Simulation summary

[r2SCAN] BaCuCrS3 (#63): elastic constant C11 = 141 GPa, elastic constant C12 = 47.2 GPa, elastic constant C13 = 30.6 GPa, elastic constant C22 = 108 GPa, elastic constant C23 = 37.4 GPa, elastic constant C33 = 140 GPa
[r2SCAN] BaAu2Zn (#166): elastic constant C11 = 99.2 GPa, elastic constant C12 = 51.1 GPa, elastic constant C13 = 37.0 GPa, elastic constant C33 = 75.7 GPa, elastic constant C44 = 20.2 GPa, elastic constant C14 = 3.8 GPa